First-principles data

1. amorphous ternary oxide containing gallium and zinc in a mole ratio of 1 to 5, Zn atom (bonded to 4 O; to 5 O without the defect; 2.00 Å from the defect) at an O vacancy with one H 2.3 Å away (charge -1; as H on metal; the missing O was bonded to 1 Ga and 3 Zn; the metals nearest to the vacant site are Zn at 1.3 Å, Ga at 1.5 Å, Zn at 2.0 Å, Zn at 2.4 Å and Zn at 3.5 Å): r2SCAN (remark: such values missed their lab check; a learned potential made the glass; metals trap two of the electrons, and in HSE06 such forms are almost never as stable as charge +1) ⁶⁷Zn quadrupole coupling constant (C_Q) -35.9 MHz, quadrupole asymmetry parameter η 0.24